First-principles data

According to DFT (r2SCAN), a Ga atom (bonded to 4 O; 2.90 Å from the defect) at an O vacancy holding two H (charge +2; as one H on metal and a hydroxyl; the missing O was bonded to 3 In and 1 Zn; nearest metals In at 2.1 Å, In at 2.1 Å, Zn at 2.5 Å, In at 2.6 Å and Zn at 3.2 Å) in amorphous In-Ga-Zn oxide (In:Ga:Zn = 2:1:3) (remark: not checked against measurements; a learned potential made the glass; without the cell's charged background, about 0.2 eV higher per unit of positive charge; with the core hole its sign may differ) has an initial-state Ga 1s binding-energy shift (relative to its element's mean in the defect-free film) of 0.24 eV and an initial-state Ga 1s binding-energy shift (relative to the same atom without the defect) of 0.04 eV. At the DFT (r2SCAN) level, a Ga atom (with a share of the trapped electrons; neighbours O at 1.87, 1.87 and 1.89 Å; nearest metal Ga at 2.64 Å; 1.59 Å from the defect) at an O vacancy (charge 0; the missing O was bonded to 1 In and 2 Ga; nearest metals Ga at 1.6 Å, Ga at 1.6 Å, In at 2.3 Å, Ga at 3.5 Å and Ga at 3.8 Å) in non-crystalline In–Ga–Zn oxide with [In]:[Ga]:[Zn] = 2:3:1 (remark: not checked against measurements; a learned potential made the glass; with the core hole its sign may differ) shows an initial-state Ga 1s binding-energy shift (relative to its element's mean in the defect-free film) of 0.11 eV and an initial-state Ga 1s binding-energy shift (relative to the same atom without the defect) of 0.33 eV. According to DFT (r2SCAN), a Ga atom (bonded to 5 O; 3.12 Å from the defect) at interstitial H (charge -1; as H on metal; nearest metals Ga at 1.6 Å, In at 2.1 Å, Ga at 2.8 Å, Ga at 2.8 Å and Ga at 2.8 Å) in amorphous InGaO_x (In/Ga = 1/2) (remark: not checked against measurements; a learned potential made the glass; usually not the lowest form at this charge; without the cell's charged background, about 0.2 eV higher per unit of positive charge; with the core hole its sign may differ) has an initial-state Ga 1s binding-energy shift (relative to its element's mean in the defect-free film) of -0.44 eV and an initial-state Ga 1s binding-energy shift (relative to the same atom without the defect) of -0.12 eV. At the DFT (r2SCAN) level, a Ga atom (bonded to 4 O and 1 H; to 4 O without the defect; 1.91 Å from the defect) at interstitial H (charge -1; as H on metal; nearest metals In at 1.8 Å, Ga at 1.9 Å, Ga at 2.3 Å, In at 2.6 Å and Ga at 3.7 Å) in non-crystalline In–Ga–Zn oxide with [In]:[Ga]:[Zn] = 3:2:1 (remark: not checked against measurements; a learned potential made the glass; usually not the lowest form at this charge; includes a lasting rearrangement of the glass; without the cell's charged background, about 0.2 eV higher per unit of positive charge; with the core hole its sign may differ) shows an initial-state Ga 1s binding-energy shift (relative to its element's mean in the defect-free film) of 0.06 eV and an initial-state Ga 1s binding-energy shift (relative to the same atom without the defect) of -0.04 eV. According to DFT (r2SCAN), a Ga atom (bonded to 4 O; 2.40 Å from the defect) at interstitial H (charge +1; as a hydroxyl; nearest metals Zn at 2.4 Å, Ga at 2.4 Å, Zn at 2.5 Å, Zn at 2.7 Å and Ga at 2.9 Å) in amorphous GaZnO_x (Ga/Zn = 1/2) (remark: not checked against measurements; a learned potential made the glass; without the cell's charged background, about 0.2 eV higher per unit of positive charge; with the core hole its sign may differ) has an initial-state Ga 1s binding-energy shift (relative to its element's mean in the defect-free film) of -0.04 eV and an initial-state Ga 1s binding-energy shift (relative to the same atom without the defect) of 0.26 eV. According to DFT (r2SCAN), a Ga atom (bonded to 4 O; 2.03 Å from the defect) at an O vacancy (charge +2; the missing O was bonded to 3 Ga; nearest metals Ga at 1.6 Å, Ga at 2.0 Å, Ga at 2.1 Å, Ga at 3.6 Å and Ga at 3.6 Å) in amorphous Ga₂O₃ (remark: not checked against measurements; a learned potential made the glass; includes a lasting rearrangement of the glass; without the cell's charged background, about 0.2 eV higher per unit of positive charge; with the core hole its sign may differ) has an initial-state Ga 1s binding-energy shift (relative to its element's mean in the defect-free film) of 0.20 eV and an initial-state Ga 1s binding-energy shift (relative to the same atom without the defect) of 0.28 eV. According to DFT (r2SCAN), a Ga atom (bonded to 4 O; to 5 O without the defect; 3.05 Å from the defect) at interstitial H (charge +1; as a hydroxyl; nearest metals Zn at 2.4 Å, Zn at 2.4 Å, Zn at 2.5 Å, Ga at 2.6 Å and Zn at 2.6 Å) in non-crystalline In–Ga–Zn oxide with [In]:[Ga]:[Zn] = 1:3:6 (remark: not checked against measurements; a learned potential made the glass; without the cell's charged background, about 0.2 eV higher per unit of positive charge; with the core hole its sign may differ) has an initial-state Ga 1s binding-energy shift (relative to its element's mean in the defect-free film) of 0.08 eV and an initial-state Ga 1s binding-energy shift (relative to the same atom without the defect) of 0.01 eV. According to DFT (r2SCAN), a Ga atom (bonded to 6 O; to 5 O without the defect; 2.49 Å from the defect) at interstitial H (charge -1; as a hydroxyl; nearest metals Zn at 2.2 Å, Zn at 2.3 Å, Ga at 2.4 Å, Ga at 2.5 Å and Zn at 2.6 Å) in amorphous GaZnO_x (Ga/Zn = 1/1) (remark: not checked against measurements; a learned potential made the glass; metals trap two of the electrons; includes a lasting rearrangement of the glass; without the cell's charged background, about 0.2 eV higher per unit of positive charge; with the core hole its sign may differ) has an initial-state Ga 1s binding-energy shift (relative to its element's mean in the defect-free film) of 0.03 eV and an initial-state Ga 1s binding-energy shift (relative to the same atom without the defect) of 0.30 eV. At the DFT (r2SCAN) level, a Ga atom (bonded to 4 O; 3.01 Å from the defect) at an O vacancy (charge 0; the missing O was bonded to 2 Ga and 1 Zn; nearest metals Ga at 1.6 Å, Ga at 1.7 Å, Zn at 2.6 Å, Ga at 3.0 Å and Ga at 3.3 Å) in amorphous GaZnO_x (Ga/Zn = 5/1) (remark: not checked against measurements; a learned potential made the glass; with the core hole its sign may differ) shows an initial-state Ga 1s binding-energy shift (relative to its element's mean in the defect-free film) of -0.08 eV and an initial-state Ga 1s binding-energy shift (relative to the same atom without the defect) of -0.15 eV. According to DFT (r2SCAN), a Ga atom (bonded to 4 O; 3.23 Å from the defect) at interstitial H (charge -1; as H on metal; nearest metals In at 1.8 Å, In at 3.0 Å, Ga at 3.1 Å, Ga at 3.2 Å and Ga at 3.2 Å) in non-crystalline In–Ga–Zn oxide with [In]:[Ga]:[Zn] = 1:4:1 (remark: not checked against measurements; a learned potential made the glass; usually not the lowest form at this charge; includes a lasting rearrangement of the glass; without the cell's charged background, about 0.2 eV higher per unit of positive charge; with the core hole its sign may differ) has an initial-state Ga 1s binding-energy shift (relative to its element's mean in the defect-free film) of 0.30 eV and an initial-state Ga 1s binding-energy shift (relative to the same atom without the defect) of 0.39 eV. At the DFT (r2SCAN) level, a Ga atom (bonded to 4 O; 3.86 Å from the defect) at interstitial H (charge -1; as a hydroxyl; nearest metals Zn at 2.3 Å, Ga at 2.4 Å, Ga at 2.5 Å, Zn at 2.6 Å and Ga at 3.3 Å) in amorphous GaZnO_x (Ga/Zn = 2/1) (remark: not checked against measurements; a learned potential made the glass; it may ionize in a larger cell; metals trap two of the electrons; without the cell's charged background, about 0.2 eV higher per unit of positive charge; with the core hole its sign may differ) shows an initial-state Ga 1s binding-energy shift (relative to its element's mean in the defect-free film) of 0.36 eV and an initial-state Ga 1s binding-energy shift (relative to the same atom without the defect) of 0.12 eV. According to DFT (r2SCAN), a Ga atom (bonded to 4 O; 3.55 Å from the defect) (the higher in shift of 2 such) at an O vacancy with one H 2.2 Å away (charge -1; as H on metal; the missing O was bonded to 2 In and 1 Zn; the metals nearest to the vacant site are Zn at 1.7 Å, In at 2.0 Å, In at 2.4 Å, Zn at 2.9 Å and Ga at 3.5 Å) in non-crystalline In–Ga–Zn oxide with [In]:[Ga]:[Zn] = 2:1:2 (remark: not checked against measurements; a learned potential made the glass; metals trap two of the electrons, and in HSE06 such forms are almost never as stable as charge +1; without the cell's charged background, about 0.2 eV higher per unit of positive charge; with the core hole its sign may differ) has an initial-state Ga 1s binding-energy shift (relative to its element's mean in the defect-free film) of 0.47 eV and an initial-state Ga 1s binding-energy shift (relative to the same atom without the defect) of 0.30 eV. According to DFT (r2SCAN), a Ga atom (bonded to 4 O; 3.64 Å from the defect) at an O vacancy (charge +2; the missing O was bonded to 3 In; nearest metals In at 2.2 Å, In at 2.3 Å, In at 2.4 Å, Ga at 3.6 Å and Ga at 3.8 Å) in amorphous InGaO_x (In/Ga = 3/1) (remark: not checked against measurements; a learned potential made the glass; includes a lasting rearrangement of the glass; without the cell's charged background, about 0.2 eV higher per unit of positive charge; with the core hole its sign may differ) has an initial-state Ga 1s binding-energy shift (relative to its element's mean in the defect-free film) of -0.18 eV and an initial-state Ga 1s binding-energy shift (relative to the same atom without the defect) of 0.12 eV. According to DFT (r2SCAN), a Ga atom (bonded to 5 O; 3.90 Å from the defect) at an O vacancy with one H 3.3 Å away (charge -1; as H on metal; the missing O was bonded to 3 In and 1 Zn; the metals nearest to the vacant site are In at 1.7 Å, In at 2.1 Å, In at 2.5 Å, In at 2.7 Å and Zn at 3.7 Å) in non-crystalline In–Ga–Zn oxide with [In]:[Ga]:[Zn] = 3:1:2 (remark: not checked against measurements; a learned potential made the glass; it may ionize in a larger cell; metals trap two of the electrons, and in HSE06 such forms are almost never as stable as charge +1; without the cell's charged background, about 0.2 eV higher per unit of positive charge; with the core hole its sign may differ) has an initial-state Ga 1s binding-energy shift (relative to its element's mean in the defect-free film) of 0.07 eV and an initial-state Ga 1s binding-energy shift (relative to the same atom without the defect) of 0.01 eV. At the DFT (r2SCAN) level, a Ga atom (bonded to 4 O; 3.41 Å from the defect) at an O vacancy with one H 2.5 Å away (charge -1; as H on metal; the missing O was bonded to 2 In, 1 Ga and 1 Zn; the metals nearest to the vacant site are In at 1.8 Å, In at 1.9 Å, Ga at 2.3 Å, Zn at 2.5 Å and Zn at 3.7 Å) in non-crystalline In–Ga–Zn oxide with [In]:[Ga]:[Zn] = 1:3:2 (remark: not checked against measurements; a learned potential made the glass; metals trap two of the electrons, and in HSE06 such forms are almost never as stable as charge +1; without the cell's charged background, about 0.2 eV higher per unit of positive charge; with the core hole its sign may differ) shows an initial-state Ga 1s binding-energy shift (relative to its element's mean in the defect-free film) of 0.09 eV and an initial-state Ga 1s binding-energy shift (relative to the same atom without the defect) of -0.10 eV. At the DFT (r2SCAN) level, a Ga atom (bonded to 5 O; 3.60 Å from the defect) at an O vacancy holding one H (charge +1; as H on metal; the missing O was bonded to 3 In and 1 Ga; nearest metals In at 2.2 Å, In at 2.2 Å, In at 2.2 Å, Ga at 2.3 Å and Ga at 4.0 Å) in amorphous InGaO_x (In/Ga = 2/1) (remark: not checked against measurements; a learned potential made the glass; without the cell's charged background, about 0.2 eV higher per unit of positive charge; with the core hole its sign may differ) shows an initial-state Ga 1s binding-energy shift (relative to its element's mean in the defect-free film) of -0.04 eV and an initial-state Ga 1s binding-energy shift (relative to the same atom without the defect) of 0.14 eV. According to DFT (r2SCAN), a Ga atom (bonded to 4 O; 3.85 Å from the defect) at interstitial H (charge -1; as a hydroxyl; nearest metals Ga at 2.2 Å, Ga at 2.3 Å, Ga at 2.3 Å, Ga at 2.6 Å and Ga at 2.7 Å) in amorphous InGaO_x (In/Ga = 1/5) (remark: not checked against measurements; a learned potential made the glass; metals trap two of the electrons, and in HSE06 such forms are almost never as stable as charge +1; includes a lasting rearrangement of the glass; without the cell's charged background, about 0.2 eV higher per unit of positive charge; with the core hole its sign may differ) has an initial-state Ga 1s binding-energy shift (relative to its element's mean in the defect-free film) of 0.28 eV and an initial-state Ga 1s binding-energy shift (relative to the same atom without the defect) of 0.42 eV. According to DFT (r2SCAN), a Ga atom (bonded to 4 O; 2.46 Å from the defect) at an O vacancy holding two H (charge +2; as one H on metal and a hydroxyl; the missing O was bonded to 2 Ga and 1 Zn; nearest metals Ga at 1.6 Å, Zn at 2.7 Å, Ga at 2.8 Å, Ga at 2.8 Å and Ga at 3.1 Å) in non-crystalline In–Ga–Zn oxide with [In]:[Ga]:[Zn] = 1:2:1 (remark: not checked against measurements; a learned potential made the glass; without the cell's charged background, about 0.2 eV higher per unit of positive charge; with the core hole its sign may differ) has an initial-state Ga 1s binding-energy shift (relative to its element's mean in the defect-free film) of 0.30 eV and an initial-state Ga 1s binding-energy shift (relative to the same atom without the defect) of 0.91 eV. At the DFT (r2SCAN) level, a Ga atom (bonded to 4 O; 3.93 Å from the defect) at interstitial H (charge -1; as H on metal; nearest metals Zn at 1.7 Å, In at 1.9 Å, Zn at 2.5 Å, Ga at 2.9 Å and In at 3.2 Å) in amorphous In-Ga-Zn oxide (In:Ga:Zn = 5:1:3) (remark: not checked against measurements; a learned potential made the glass; usually not the lowest form at this charge; without the cell's charged background, about 0.2 eV higher per unit of positive charge; with the core hole its sign may differ) shows an initial-state Ga 1s binding-energy shift (relative to its element's mean in the defect-free film) of 0.12 eV and an initial-state Ga 1s binding-energy shift (relative to the same atom without the defect) of -0.03 eV. According to DFT (r2SCAN), a Ga atom (bonded to 4 O; to 5 O without the defect; 2.67 Å from the defect) at interstitial H (charge -1; as a hydroxyl; nearest metals Ga at 2.4 Å, In at 2.5 Å, Ga at 2.7 Å, Zn at 2.7 Å and In at 2.7 Å) in non-crystalline In–Ga–Zn oxide with [In]:[Ga]:[Zn] = 2:1:1 (remark: not checked against measurements; a learned potential made the glass; metals trap two of the electrons, and in HSE06 such forms are almost never as stable as charge +1; includes a lasting rearrangement of the glass; without the cell's charged background, about 0.2 eV higher per unit of positive charge; with the core hole its sign may differ) has an initial-state Ga 1s binding-energy shift (relative to its element's mean in the defect-free film) of 0.18 eV and an initial-state Ga 1s binding-energy shift (relative to the same atom without the defect) of 0.08 eV. According to DFT (r2SCAN), a Ga atom (bonded to 5 O; 3.69 Å from the defect) at an O vacancy holding one H (charge +1; as H on metal; the missing O was bonded to 3 Ga; nearest metals Ga at 1.7 Å, Ga at 2.0 Å, Ga at 2.3 Å, Ga at 3.3 Å and In at 3.5 Å) in amorphous InGaO_x (In/Ga = 1/1) (remark: not checked against measurements; a learned potential made the glass; without the cell's charged background, about 0.2 eV higher per unit of positive charge; with the core hole its sign may differ) has an initial-state Ga 1s binding-energy shift (relative to its element's mean in the defect-free film) of -0.07 eV and an initial-state Ga 1s binding-energy shift (relative to the same atom without the defect) of 0.17 eV. At the DFT (r2SCAN) level, a Ga atom (bonded to 4 O; 3.39 Å from the defect) at interstitial H (charge -1; as H on metal; nearest metals Zn at 1.9 Å, Ga at 2.0 Å, In at 2.1 Å, In at 3.1 Å and In at 3.1 Å) in non-crystalline In–Ga–Zn oxide with [In]:[Ga]:[Zn] = 10:1:1 (remark: not checked against measurements; a learned potential made the glass; usually not the lowest form at this charge; without the cell's charged background, about 0.2 eV higher per unit of positive charge; with the core hole its sign may differ) shows an initial-state Ga 1s binding-energy shift (relative to its element's mean in the defect-free film) of 0.29 eV and an initial-state Ga 1s binding-energy shift (relative to the same atom without the defect) of -0.03 eV. According to DFT (r2SCAN), a Ga atom (bonded to 4 O; 3.45 Å from the defect) at an O vacancy (charge 0; the missing O was bonded to 2 Ga and 1 Zn; nearest metals Ga at 1.3 Å, Ga at 1.5 Å, Zn at 2.6 Å, Zn at 3.1 Å and Zn at 3.1 Å) in amorphous GaZnO_x (Ga/Zn = 1/5) (remark: not checked against measurements; a learned potential made the glass; with the core hole its sign may differ) has an initial-state Ga 1s binding-energy shift (relative to its element's mean in the defect-free film) of 0.10 eV and an initial-state Ga 1s binding-energy shift (relative to the same atom without the defect) of 0.18 eV.